Q: What does r²SCAN give for orthorhombic ordered Li0.5Na0.5NbS3 (Pmm2, orthorhombic)?
A: The V/N is 26 Å³/atom.